Calculated properties

When an O atom (neighbours Ga at 1.80 Å (which has 4 O), Zn at 1.87 Å (4 O), Zn at 1.97 Å (4 O)) in low-density non-crystalline InGaZnO<sub>4</sub> (mass density 5.53 g/cm³) (defect-free, quenched sample 1, 1 eV broadening, energy scale calibrated to ZnO's measured peak) is calculated with r²SCAN with half a core hole (remark: such values missed their lab check; a learned potential made the glass), the oxygen K-edge photoabsorption onset (defined by σ reaching 0.25 Mb) is 532.16 eV, the E<sub>centroid</sub> (O K-edge XAS, 528–548 eV) is 539.30 eV, the energy of the 1st of 3 peaks in the oxygen K-edge X-ray absorption spectrum is 535.7 eV, the position of the 2nd of 3 oxygen K-edge absorption peaks is 538.0 eV and the hν at O K-edge XAS peak 3 of 3 is 541.8 eV.